HSE06 on r2SCAN geometries run on am-InGaZnO4, In atom (with a share of the trapped electrons; neighbours O at 2.10, 2.21, 2.34 and 2.41 Å; nearest metal In at 2.98 Å; 2.09 Å from the defect) at an O vacancy with one H 4.1 Å away (charge -1; as H on metal; the missing O was bonded to 2 Ga and 1 Zn; the metals nearest to the vacant site are In at 2.0 Å, In at 2.1 Å, In at 2.4 Å, Ga at 2.8 Å and Ga at 3.5 Å) (remark: such values missed their lab check, which had only other elements; a learned potential made the glass; it may ionize in a larger cell; metals trap two of the electrons, and in HSE06 such forms are almost never as stable as charge +1; the sign means little, as η is near 1) finished: quadrupole coupling C_Q of ¹¹⁵In = 415 MHz, field-gradient asymmetry η = 0.95
r²SCAN run on non-crystalline In-Ga oxide of metal composition In:Ga = 2:1, In atom (bonded to 5 O; to 6 O without the defect; 2.28 Å from the defect) at an O vacancy (charge +2; the missing O was bonded to 2 In and 1 Ga; nearest metals Ga at 2.1 Å, In at 2.3 Å, In at 2.4 Å, In at 3.4 Å and In at 3.6 Å) (remark: such values missed their lab check, which had only other elements; a learned potential made the glass) finished: quadrupole coupling C_Q of ¹¹⁵In = 111 MHz, field-gradient asymmetry η = 0.10
HSE06 on r2SCAN geometries run on non-crystalline In-Ga oxide of metal composition In:Ga = 3:1, In atom (bonded to 6 O; 3.76 Å from the defect) at an O vacancy holding two H (charge +2; as one H on metal and a hydroxyl; the missing O was bonded to 4 In; nearest metals In at 2.2 Å, In at 2.2 Å, In at 2.2 Å, In at 2.7 Å and In at 3.8 Å) (remark: such values missed their lab check, which had only other elements; a learned potential made the glass) finished: quadrupole coupling C_Q of ¹¹⁵In = -383 MHz
HSE06 on r2SCAN geometries run on non-crystalline In-Zn oxide of metal composition In:Zn = 5:1, In atom (bonded to 6 O; 2.99 Å from the defect) at an O vacancy holding one H (charge -1; as H on metal; the missing O was bonded to 4 In; nearest metals In at 1.7 Å, In at 2.4 Å, In at 2.4 Å, In at 2.8 Å and Zn at 3.4 Å) (remark: such values missed their lab check, which had only other elements; a learned potential made the glass; metals trap two of the electrons, and in HSE06 such forms are almost never as stable as charge +1) finished: quadrupole coupling C_Q of ¹¹⁵In = 177 MHz
HSE06 on r2SCAN geometries run on amorphous In-Ga-Zn oxide (In:Ga:Zn = 2:3:1), In atom (bonded to 5 O; 3.21 Å from the defect) at interstitial H (charge -1; as a hydroxyl; nearest metals Ga at 2.3 Å, Ga at 2.3 Å, Ga at 2.7 Å, In at 2.8 Å and In at 2.9 Å) (remark: such values missed their lab check, which had only other elements; a learned potential made the glass; metals trap two of the electrons, and in HSE06 such forms are almost never as stable as charge +1) finished: quadrupole coupling C_Q of ¹¹⁵In = 263 MHz
HSE06 on r2SCAN geometries run on amorphous InGaZnO_x (In/Ga/Zn molar ratio 3/1/1), In atom (bonded to 5 O; 2.89 Å from the defect) at interstitial H (charge +1; as a hydroxyl; nearest metals Zn at 2.4 Å, Zn at 2.4 Å, In at 2.7 Å, In at 2.9 Å and Ga at 3.0 Å) (remark: such values missed their lab check, which had only other elements; a learned potential made the glass) finished: quadrupole coupling C_Q of ¹¹⁵In = 177 MHz
r²SCAN run on amorphous InGaZnO_x (In/Ga/Zn molar ratio 3/2/1), In atom (bonded to 6 O at 2.04 to 2.44 Å), defect-free quenched configuration #7 (remark: such values missed their lab check, which had only other elements; a learned potential made the glass) finished: quadrupole coupling C_Q of ¹¹⁵In = -324 MHz, field-gradient asymmetry η = 0.39
HSE06 on r2SCAN geometries run on amorphous In-Zn oxide (In:Zn = 2:1), In atom (bonded to 5 O; 2.82 Å from the defect) at interstitial H (charge -1; as a hydroxyl; nearest metals Zn at 2.4 Å, Zn at 2.5 Å, In at 2.7 Å, In at 2.8 Å and In at 3.0 Å) (remark: such values missed their lab check, which had only other elements; a learned potential made the glass; metals trap two of the electrons, and in HSE06 such forms are almost never as stable as charge +1; includes a lasting rearrangement of the glass; the sign means little, as η is near 1) finished: quadrupole coupling C_Q of ¹¹⁵In = 185 MHz
LAK on r2SCAN geometries run on amorphous InGaZnO_x (In/Ga/Zn molar ratio 1/4/1), In atom (bonded to 5 O; 3.03 Å from the defect) at interstitial H (charge +1; as a hydroxyl; nearest metals Ga at 2.5 Å, Ga at 2.5 Å, Ga at 2.8 Å, Ga at 2.8 Å and In at 3.0 Å) (remark: such values missed their lab check, which had only other elements; a learned potential made the glass) finished: quadrupole coupling C_Q of ¹¹⁵In = 309 MHz
LAK on r2SCAN geometries run on amorphous InGaZnO_x (In/Ga/Zn molar ratio 5/1/6), In atom (bonded to 4 O; to 5 O without the defect; 2.36 Å from the defect) at an O vacancy holding one H (charge +1; as H on metal; the missing O was bonded to 3 In and 1 Ga; nearest metals Ga at 1.7 Å, In at 2.4 Å, In at 2.4 Å, In at 2.8 Å and Zn at 3.5 Å) (remark: such values missed their lab check, which had only other elements; a learned potential made the glass) finished: quadrupole coupling C_Q of ¹¹⁵In = 264 MHz
r²SCAN run on amorphous InGaZnO_x (In/Ga/Zn molar ratio 10/1/1), In atom (bonded to 5 O at 2.10 to 2.21 Å) (the higher in coupling of 2 such), defect-free quenched configuration #7 (remark: such values missed their lab check, which had only other elements; a learned potential made the glass) finished: quadrupole coupling C_Q of ¹¹⁵In = 269 MHz, field-gradient asymmetry η = 0.33